Simulation summary

Task: estimate the r2SCAN result for MnCoFe4O8 (space group F-43m, #216).
Answer: density of states within about 0.4 eV of the Fermi level 0.978 states/eV per atom, spin polarisation near the Fermi level 10.78 % and largest spin moment on one atom 4.170 μB

Task: estimate the PBE result for the point defect Pb_In (site 1 of 2) in In2GaSb3 (space group P3m1, #156) (on 1 of 8 sublattice sites).
Answer: density of states within about 0.4 eV of the Fermi level 0.131 states/eV per atom

Task: estimate the SCAN result for the point defect Ge_Al (site 1 of 2) in Nb3Mo3Al2 (space group Pmm2, #25) (25% Ge doping) (remark: doubtful).
Answer: density of states within about 0.4 eV of the Fermi level 0.672 states/eV per atom

Task: estimate the PBE result for ordered Zr0.5Ti0.5B2 (space group Immm, #71).
Answer: density of states within about 0.4 eV of the Fermi level 0.123 states/eV per atom, Drude plasma energy (mean over directions) 3.967 eV, resistivity times mean free path, ρλ (mean over directions) 22.60 10⁻¹⁶ Ω m² and energy of mixing from TiB2 and ZrB2 in the P6/mmm structure 45.09 meV/atom

Q: What does revPBE give for the neutral point defect V_Mo in MoB4 (molybdenum tetraboride) (space group Immm, #71) (40-atom supercell)?
A: The density of states within about 0.4 eV of the Fermi level is 0.171 states/eV per atom.

Q: What does LDA give for Ti6AlSiC4 (space group P-6m2, #187)?
A: The density of states within about 0.4 eV of the Fermi level is 0.318 states/eV per atom.

Q: What does PBEsol give for TiAlGa2O6 (space group R3, #146)?
A: The density of states within about 0.4 eV of the Fermi level is 0.344 states/eV per atom, the spin polarisation near the Fermi level is 94.17 %, the largest spin moment on one atom is 0.636 μB and the energy of mixing from TiAl3O6 and TiGa3O6 in the R3 structure is 4.629 meV/atom.

Q: What does WC give for Ti3Cu2Al2 (space group I4mm, #107)?
A: The density of states within about 0.4 eV of the Fermi level is 0.706 states/eV per atom.

Q: What does PBEsol give for BiCu (space group P63/mmc, #194) (remark: doubtful)?
A: The density of states within about 0.4 eV of the Fermi level is 0.414 states/eV per atom.

Q: What does r2SCAN give for the neutral point defect V_Pt in NiAs-type platinum monobismuthide (space group P63/mmc, #194) (48-atom supercell) (remark: doubtful)?
A: The density of states within about 0.4 eV of the Fermi level is 0.540 states/eV per atom.

Q: What does rSCAN give for VF3 (vanadium(III) fluoride) (space group R-3c, #167)?
A: The density of states within about 0.4 eV of the Fermi level is 0.362 states/eV per atom, the spin polarisation near the Fermi level is 100 % and the largest spin moment on one atom is 1.568 μB.

Q: What does rev-vdW-DF2 give for the neutral point defect Se_Mo in TaMoS3Se (space group P3m1, #156) (24-atom supercell)?
A: The density of states within about 0.4 eV of the Fermi level is 0.488 states/eV per atom.

Q: What does RPBE give for the neutral point defect C_i in β-cobalt (27-atom supercell)?
A: The density of states within about 0.4 eV of the Fermi level is 1.076 states/eV per atom, the spin polarisation near the Fermi level is -60.47 %, the net spin moment of the cell is 40.41 μB and the largest spin moment on one atom is 1.706 μB.

Q: What does PBE give for the point defect Sc_W in ZrWMo2Si4 (space group Pmm2, #25) (on 1 of 4 sublattice sites)?
A: The density of states within about 0.4 eV of the Fermi level is 0.475 states/eV per atom.

Task: estimate the PBE result for the neutral point defect C_i in δ-tungsten carbide (biaxial ε∥ = +0.5% on (0001), 36 atoms/cell).
Answer: density of states within about 0.4 eV of the Fermi level 0.139 states/eV per atom

Q: What does PBE give for Mo6AlSi (space group Pm-3, #200)?
A: The density of states within about 0.4 eV of the Fermi level is 0.481 states/eV per atom.

Task: estimate the TPSS result for the point defect W_Ti (next to 6 N) in Ti2CN (space group R-3m, #166) (6.25% W doping).
Answer: density of states within about 0.4 eV of the Fermi level 0.333 states/eV per atom

Q: What does r2SCAN+D3(BJ) give for the point defect As_S (site 1 of 7) in NbW3S7Se (space group P3m1, #156) (on 1 of 21 sublattice sites) (remark: doubtful: the average over energy may be far from the value at the Fermi level itself, and can even change the other way)?
A: The density of states within about 0.4 eV of the Fermi level is 0.215 states/eV per atom.

Q: What does rSCAN give for the neutral point defect V_Al (site 5 of 5) in NbMoAl10 (space group P312, #149) (36-atom supercell)?
A: The density of states within about 0.4 eV of the Fermi level is 0.468 states/eV per atom.

Task: estimate the r2SCAN+D4 result for a neutral Li vacancy (site 1 of 2) in LiAg (space group P3m1) (36-atom cell).
Answer: density of states within about 0.4 eV of the Fermi level 0.308 states/eV per atom

Task: estimate the PBEsol result for Ru7Au (space group Pmm2, #25) (two widely spaced dopants).
Answer: density of states within about 0.4 eV of the Fermi level 1.021 states/eV per atom and interaction energy of the pair (negative for attraction) 0.246 eV

Task: estimate the PBEsol result for a neutral Ta interstitial in TaNbC2 (space group P-6m2) (32-atom cell).
Answer: density of states within about 0.4 eV of the Fermi level 0.386 states/eV per atom

Q: What does r2SCAN give for HfZrTiN3 (space group P3m1, #156)?
A: The density of states within about 0.4 eV of the Fermi level is 0.329 states/eV per atom.

Task: estimate the WC result for the point defect Zn_Al (site 2 of 2) in NbAl (space group Cmmm, #65) (16.7% Zn doping).
Answer: density of states within about 0.4 eV of the Fermi level 0.544 states/eV per atom